When Sc6Ge2Te3S in C2/m is calculated with r²SCAN, the D(E_F) with spin-orbit interaction is 0.38 per eV per atom.
We ran r²SCAN on NpZnMg2O6 in No. 146 and found that its m*_DOS (electrons) is 1.9 m_e, its electron effective density of states (Nc) at 300 K is 6.4e+19 cm⁻³, its energy separation to the next conduction band of the same spin is 0.17 eV, its absolute energy difference between the majority- and minority-spin conduction band edges is 0.18 eV, its DOS effective mass m*_DOS (holes) is 31 m_e and its effective valence band density of states (300 K) is 4.4e+21 cm⁻³.